First-principles data

crystal, space group, system, theory, remark, result, experiment
BiFeO3, P2_1, -, HSE06, -, formation energy -1.40 eV per atom, -
Al3C, P21/c, -, r2SCAN, -, density 2.79 g/cm³; energy above competing phases 64 meV/atom; cohesive energy 4.66 eV/atom; states at Fermi level 0.15 per eV per atom, -
MgGe2Se5, Pnma, -, r2SCAN+rVV10, -, calculated least direct gap 0.79 eV, -
Co2GeO5, Pnnm, -, r2SCAN+U, -, calculated band gap 0.85 eV, -
V3Fe3Sn4, P3m1, -, r2SCAN, -, volume 17.8 Å³ per atom, -
Ta24Os5Au3, C222, (0 1 1) slab, r2SCAN, -, work function 4.12 eV, -
tetragonal Mo2NiB2, -, -, r2SCAN, -, bulk modulus 313 GPa, -
MgC2, P4_2/mnm, -, r2SCAN+rVV10, -, density 2.12 g/cm³; energy above competing phases 313 meV/atom; cohesive energy 5.43 eV/atom, density 2.073 g/cm³ (X-ray)
DyLu2Co9, R-3m, -, r2SCAN, -, volume 14.2 Å³ per atom, -
V2MoO7, Fmmm, -, r2SCAN+U+rVV10, -, volume 12.2 Å³ per atom, -
ZrTiCr2Ge2, P21/m, "double counting: fixed, bands: r2scan, kelvin: 600", "r2SCAN+DMFT at 600 K with a fixed double counting, paramagnetic", -, paramagnet's gap by DMFT 0.0 eV; mass enhancement by DMFT 1.41; largest instantaneous local moment along one axis by DMFT 2.12 μB, -
AlMo(BO3)2, R32, -, "r2SCAN+DMFT at 600 K, paramagnetic", -, largest instantaneous local moment along one axis by DMFT 3.00 μB; paramagnet's largest lasting local moment along one axis by DMFT 2.90 μB; gap of the paramagnet by DMFT 2.9 eV, -
CuFeHf2O6, Pc, -, r2SCAN+U, -, density 7.99 g/cm³; energy above competing phases 61 meV/atom; states at Fermi level 0.04 per eV per atom, -
CaMn4C3, P4/mmm, "double counting: fixed, bands: pbesol, kelvin: 600", PBEsol+DMFT at 600 K with a fixed double counting, -, "magnetic ions' share of the states at the poorer edge of the gap by DMFT, taken as 0 if there is no gap or a wide band sets it 0.00 %", -
AgRuTaO5, Pca2_1, -, r2SCAN, -, largest atomic moment 0.98 μB; magnetisation 0.00 T; lead of parallel spins over the best other order -84 meV per magnetic atom, -
BeZnP2, Pca2_1, -, r2SCAN, -, bulk modulus 62 GPa, -
Bi2RuO5, R-3m, -, r2SCAN+rVV10, -, volume 12.8 Å³ per atom, -
CuFeO3, P6_3/mmc, -, r2SCAN+U, the magnetic order is undecided, largest atomic moment 3.63 μB; magnetisation 0.00 T, -
KNbMoO6, P4_1, (1 1 0) slab, r2SCAN+rVV10, -, surface energy 0.68 J/m², -
PdZrF8, C2/c, -, r2SCAN+rVV10, -, density 4.21 g/cm³; energy above competing phases 62 meV/atom; cohesive energy 4.43 eV/atom, -
Ni5Zn, Pmmn, -, r2SCAN, -, bulk modulus 198 GPa, -
TiCoRhIn, F-43m, -, r2SCAN, -, shear modulus 72 GPa; Young's modulus 190 GPa, -
GeC2Br2, P-3m1, (0001) slab, r2SCAN+D4, -, surface energy 0.07 J/m², -
Zn2OTe, P1, -, r2SCAN+rVV10, -, density 5.72 g/cm³; energy above competing phases 52 meV/atom; cohesive energy 3.23 eV/atom, -